Calculated properties

Cs3RbCd2Sn2Te8 (P222) was studied in optB86b-vdW, where its theoretical band gap Eg equals 0.98 eV.
The Ni_Zn defect (site 2 of 2) in MgRh4Zn2Ge (#123) (1 in 8) was studied in GGA-PBEsol, where its energy of substitution equals 1.37 eV.
Within r²SCAN, Cd substituting for Au in Pt3Au2 (P-3m1) (1 in 14) is found to have an energy of substitution of -1.14 eV.
The neutral Ta_V defect in Ta2V3Mo (#166) (24-atom cell, from the pure elements) was studied in HSE (remark: doubtful: it includes the strain energy of another functional's geometry), where its formation energy equals 0.49 eV.
The (001) surface of Sc2FeAl4Ge2 (I4/mmm) (9.4 Å film) was studied in TM (remark: doubtful), where its density of states within about 0.2 eV of the Fermi energy equals 0.325 states/eV per atom.
Within r²SCAN, ScFeCo2Sb2 (#31) is found to have a density of states within about 0.4 eV of the Fermi energy of 0.460 states/eV per atom, a DOS spin polarization near EF of 42.64 %, an arithmetic mean of the Voigt and Reuss shear moduli of 63.85 GPa, a VRH-averaged elastic modulus E of 162.9 GPa, a max. atomic spin moment ms of 3.086 μ_B and a Poisson's ratio νH in the Hill approximation of 0.275.
AgBiSF2 (#63) was studied in WC, where its theoretical band gap Eg equals 2.11 eV.
The neutral v_Ti defect in TiSi2NbC4 (#156) (32-atom cell) was studied in MS0, where its density of states within about 0.4 eV of the Fermi energy equals 0.320 states/eV per atom.
The neutral v_Ag defect in Ni2AgTe3 (#164) (36-atom cell) was studied in optB86b-vdW, where its density of states within about 0.4 eV of the Fermi energy equals 0.420 states/eV per atom.
Within vdW-DF2, a neutral Au-on-Rh antisite (site 1 of 2) in Y4Rh3Au (P4/mmm) (32-atom cell, from the pure elements) (remark: doubtful: it includes the strain energy of another functional's geometry) is found to have a formation energy of 0.49 eV.
Within HSE, the neutral Sb_Se defect in AgCu2SbSe4 (#121) (32-atom cell) is found to have a density of states within about 0.4 eV of the Fermi energy of 0.215 states/eV per atom.
Within BEEF-vdW, the neutral Mg_Zr defect in MgZr3N (#221) (35-atom cell) is found to have a density of states within about 0.4 eV of the Fermi energy of 0.581 states/eV per atom.